DFT results

Compound  System  Functional  Remark  Result
O vacancy with added Se near the amorphous SiO2/amorphous InGaZnO4 interface (model 2)  1.2 Å from interface 1 on the amorphous InGaZnO4 side  HSE06 hybrid DFT  one site in one model; its depth differs with its charge  total spin magnetisation in charge state +2 0.00 μ_B; d(Se–O), shortest bond of the Se atom, q = +2 1.809 Å; net atomic charge on the Se atom from IAO population analysis, charge state +2 0.04 e
C substitutional at the S site of freestanding single-layer 2H-MoS2  -  HSE06 hybrid DFT  such sites, shapes and spins missed their lab check  net spin magnetic moment (q = -1) 1 μ_B; minimum C–Mo distance for defect charge -1 2.03 Å; q_Bader(C), charge state -1 -0.92 e
Si(001)/SiO2 interface  Si dangling bond (backed by three Si, a model of the Pb1 centre) with added Br near the interface, 0.7 angstroms inside the silicon from interface 2  HSE06 hybrid DFT  one site in one model  total spin magnetisation in charge state 0 0.00 μ_B; d(Br–Si), shortest bond of the Br atom, q = 0 2.224 Å; net atomic charge on the Br atom from IAO population analysis, charge state 0 -0.18 e
near-interfacial Si DB (three back bonds to C) with added H in a stack of SiO2 on (1-100)-face 4H-SiC  d = 0.3 Å into 4H-SiC from interface 1  HSE06 hybrid DFT  one site in one model  total spin magnetisation in charge state 0 0.00 μ_B
single F atom on freestanding graphene with one C monovacancy  at the penetration transition state  RPBE-D3(0) on r²SCAN+rVV10 geometries  -  net magnetic moment 1 μ_B
interstitial H inside the layer in free-standing monolayer 2H-MoSe2  -  HSE06 hybrid DFT  such sites, shapes and spins missed their lab check  net spin magnetic moment (q = +1) 0.0 μ_B; minimum H–Mo distance for defect charge +1 1.90 Å; q_Bader(H), charge state +1 -0.34 e; net spin magnetic moment (q = 0) 1 μ_B; minimum H–Mo distance for defect charge 0 1.84 Å; q_Bader(H), charge state 0 -0.28 e
In-site Al complexed with added H near the boundary between amorphous Al2O3 and the (001) face of bixbyite In2O3  in bixbyite In2O3, 6.6 Å from interface 1  HSE06 hybrid DFT  one site in one model; its depth differs with its charge  total spin magnetisation in charge state +2 1 μ_B; largest Hirshfeld atomic magnetic moment, on O, in charge state +2 0.48 μ_B
hydrogen–nitrogen-vacancy complex in the vicinity of the Si(001)–Si3N4 interface  0.1 angstroms inside the silicon from interface 1  HSE06 hybrid DFT  one site in one model  total spin magnetisation in charge state +2 0.00 μ_B; d(H–Si), shortest bond of the H atom, q = +2 1.517 Å; net atomic charge on the H atom from IAO population analysis, charge state +2 -0.14 e
an O vacancy with added H near the interface of orthorhombic Hf0.5Zr0.5O2(100) on amorphous SiO2  0.3 Å into the orthorhombic Hf0.5Zr0.5O2 from interface 1  HSE06 hybrid DFT  one site in one model  total spin magnetisation in charge state 0 1 μ_B; d(H–Hf), shortest bond of the H atom, q = 0 1.946 Å; net atomic charge on the H atom from IAO population analysis, charge state 0 -0.31 e; largest Hirshfeld atomic magnetic moment, on Zr, in charge state 0 0.69 μ_B
Te adatom on free-standing monolayer 2H-WS2  -  HSE06 hybrid DFT  such sites, shapes and spins missed their lab check  net spin magnetic moment (q = +1) 1 μ_B; minimum Te–S distance for defect charge +1 2.38 Å; height of the Te atom above the outermost atomic plane (q = +1) 2.33 Å; q_Bader(Te), charge state +1 0.44 e; net spin magnetic moment (q = 0) 0.0 μ_B; minimum Te–S distance for defect charge 0 2.34 Å
NH group replacing one S atom in a suspended 1T-SnS2 monolayer  -  HSE06 hybrid DFT  such sites, shapes and spins missed their lab check  net spin magnetic moment (q = +2) 0.0 μ_B; net spin magnetic moment (q = 0) 0.0 μ_B
an O vacancy with added 2 H near the interface of amorphous Al2O3 on amorphous InGaZnO4  2.0 Å into the amorphous Al2O3 from interface 2  HSE06 hybrid DFT  one site in one model  total spin magnetisation in charge state +2 0.00 μ_B
one H2 molecule on free-standing pristine graphene  physisorbed  r²SCAN+rVV10  -  net magnetic moment 0.00 μ_B
N vacancy near the interface of a Si3N4 layer on the polar faces of GaN  GaN side of interface 2, the N-face (000-1) of GaN facing Si3N4, 6.0 Å in, 4 Ga neighbours  HSE06 hybrid DFT  one site in one model  total spin magnetisation in charge state +3 0.00 μ_B; nearest Ga–Ga spacing across the vacancy for q = +3 3.87 Å
oxygen vacancy with incorporated fluorine near the interface between amorphous HfO2 and the amorphous InGa3Zn2O8 beneath it  5.8 Å from interface 1 on the amorphous HfO2 side  HSE06 hybrid DFT  one site in one model  total spin magnetisation in charge state +1 0.00 μ_B; d(F–Hf), shortest bond of the F atom, q = +1 2.089 Å; net atomic charge on the F atom from IAO population analysis, charge state +1 -0.49 e
near-interfacial H_i defect in an a-HfO2/a-InGaZn4O7 stack  site in a-InGaZn4O7 at 3.4 Å from interface no. 1, bound to 1 O in the +1 state and to 2 Zn in the -1 state  HSE06 hybrid DFT  one site in one model  total spin magnetisation in charge state -1 0.00 μ_B; d(H–Zn), shortest bond of the H atom, q = -1 1.68 Å; net atomic charge on the H atom from IAO population analysis, charge state -1 -0.54 e
missing Mo atom next to an adsorbed H atom in unsupported monolayer 2H-MoTe2  -  HSE06 hybrid DFT  the same atoms are lower as another defect; the spin is unsure; such sites, shapes and spins missed their lab check  net spin magnetic moment (q = +1) 2 μ_B; net spin magnetic moment (q = 0) 3 μ_B
Ru substitutional at the W site of freestanding single-layer 2H-WSe2  -  HSE06 hybrid DFT  such sites, shapes and spins missed their lab check  net spin magnetic moment (q = 0) 0.0 μ_B; minimum Ru–Se distance for defect charge 0 2.41 Å; q_Bader(Ru), charge state 0 0.27 e; net spin magnetic moment (q = -1) 1 μ_B; minimum Ru–Se distance for defect charge -1 2.43 Å; q_Bader(Ru), charge state -1 0.32 e
an O vacancy with added S near the interface of amorphous HfO2 on amorphous In2O3  1.0 Å into the amorphous HfO2 from interface 1  HSE06 hybrid DFT  one site in one model  total spin magnetisation in charge state +3 1 μ_B; d(S–O), shortest bond of the S atom, q = +3 1.547 Å; net atomic charge on the S atom from IAO population analysis, charge state +3 0.53 e; largest Hirshfeld atomic magnetic moment, on S, in charge state +3 0.52 μ_B
one additional Cu atom in an amorphous SiOₓ network with x = 1.75  charge: 0, configurational average over supercells  r2SCAN meta-GGA  the glass is a bond-switching model  total magnetic moment at the transition state of migration 1 μ_B; NN distance of Cu (migration transition state, TS) 2.25 Å; strain energy of the glass at the transition state of migration 0.14 eV
interstitial O near the Si(001)/Si4O5N2 interface  0.8 Å into the Si from interface 2, bonded to 2 Si at charge 0  HSE06 hybrid DFT  one site in one model  total spin magnetisation in charge state 0 0.00 μ_B; d(O–Si), shortest bond of the O atom, q = 0 1.601 Å; net atomic charge on the O atom from IAO population analysis, charge state 0 -0.90 e
an extra Zn atom in silicon-rich hydrogenated amorphous silicon nitride (SiN:H) with 13% H  charge 0, mean over cells  r2SCAN meta-GGA  the glass is a bond-switching model  total magnetic moment in the initial state of migration 0 μ_B; dNN(Zn) in the initial state of migration 1.50 Å; initial-state strain energy of the glass matrix for migration 4.68 eV
interstitial Ag near the interface of amorphous HfO2 on amorphous In3GaZn2O8  0.5 Å into the amorphous In3GaZn2O8 from interface 2, bonded to 4 O at charge +3, bonded to 3 O + 1 Zn at charge +1  HSE06 hybrid DFT  one site in one model  total spin magnetisation in charge state +2 1 μ_B; d(Ag–O), shortest bond of the Ag atom, q = +2 2.055 Å; net atomic charge on the Ag atom from IAO population analysis, charge state +2 1.06 e; largest Hirshfeld atomic magnetic moment, on Ag, in charge state +2 0.44 μ_B
three-coordinated Si dangling-bond site (all three neighbours Si) near the interface of La-doped HfO2/SiO2 on a Si(001) substrate  0.7 Å deep in Si, interface 4, bottom Si(001)/SiO2 interface  HSE06 hybrid DFT  one site in one model  total spin magnetisation in charge state 0 1 μ_B; Si–Si bond length, the shortest bond of the Si atom, in charge state 0 2.329 Å; net atomic charge on the Si atom from IAO population analysis, charge state 0 -0.05 e; largest Hirshfeld atomic magnetic moment, on Si, in charge state 0 0.53 μ_B
V_O defect in the interface region of a-ZrO2 on a-Al2O3  distance to interface 2 = 0.3 Å, in a-Al2O3, nearest neighbors 1 × Al, 2 × Zr  HSE06 hybrid DFT  one site in one model  total spin magnetisation in charge state 0 0.00 μ_B; shortest distance between neighboring atoms across the vacancy, Al-Zr, charge state 0 3.09 Å
an O vacancy with added 2 H near the interface of amorphous Al2O3 on amorphous InGa3Zn2O8  4.9 Å into the amorphous InGa3Zn2O8 from interface 1  HSE06 hybrid DFT  one site in one model; the passivant doesn't stay bonded at the defect  total spin magnetisation in charge state +4 0.00 μ_B
an extra K atom in amorphous SiOₓ with x = 1.5  charge +1, mean over cells' lowest sites  r2SCAN meta-GGA  the glass is a bond-switching model  total spin magnetic moment 0 μ_B
substitutional O at the Cl site in a freestanding β-ZrNCl monolayer  -  HSE06 hybrid DFT  such sites, shapes and spins missed their lab check  net spin magnetic moment (q = +2) 1 μ_B; minimum O–Zr distance for defect charge +2 2.01 Å; q_Bader(O), charge state +2 -1.32 e; net spin magnetic moment (q = +1) 0.0 μ_B; minimum O–Zr distance for defect charge +1 2.03 Å; q_Bader(O), charge state +1 -1.33 e
an O vacancy near the interface of monoclinic HfO2(001) on amorphous SiO2  0.8 Å into the monoclinic HfO2 from interface 2, at a site bonded to 2 Hf  HSE06 hybrid DFT  one site in one model  total spin magnetisation in charge state +1 1 μ_B; nearest Hf–Hf spacing across the vacancy for q = +1 3.77 Å; largest Hirshfeld atomic magnetic moment, on Hf, in charge state +1 0.42 μ_B
vacancy of B in free-standing monolayer h-BN  -  HSE06 hybrid DFT  may be a broken-symmetry spin state; such sites, shapes and spins missed their lab check  net spin magnetic moment (q = 0) 1 μ_B
In_Ge in free-standing puckered monolayer GeS  -  HSE06 hybrid DFT  such sites, shapes and spins missed their lab check  net spin magnetic moment (q = +1) 0.0 μ_B; minimum In–S distance for defect charge +1 2.45 Å; q_Bader(In), charge state +1 1.35 e; net spin magnetic moment (q = 0) 1 μ_B; minimum In–S distance for defect charge 0 2.57 Å; q_Bader(In), charge state 0 0.98 e
near-interfacial H_i defect in an a-Al2O3/a-SiO2 stack  site in a-SiO2 at 1.5 Å from interface no. 2, bound to 1 O in the +1 state and to 1 Al in the -1 state  HSE06 hybrid DFT  one site in one model  total spin magnetisation in charge state -1 0.00 μ_B; d(H–Al), shortest bond of the H atom, q = -1 1.565 Å; net atomic charge on the H atom from IAO population analysis, charge state -1 -0.24 e